Calculated properties

With r2SCAN meta-GGA, we obtain for Sc3TiN4 (R-3m) a bulk modulus of 233 GPa.